Calculated properties

## Ta₂WNi [P4/mmm, No. 123]
GGA-PBEsol results
elastic stiffness constant C13: 166.7 GPa
elastic stiffness constant C33: 350.9 GPa
elastic stiffness constant C44: 55.75 GPa
Poisson's ratio from the Hill-averaged bulk and shear moduli: 0.372
isotropic aggregate VP: 4.478 km/s
aggregate shear-wave velocity VS: 2.022 km/s

## Au₃In [Pmmn, No. 59]
GGA-PBEsol results
remark: without LO-TO splitting
maximum zone-center phonon frequency (no LO-TO splitting): 159 cm-1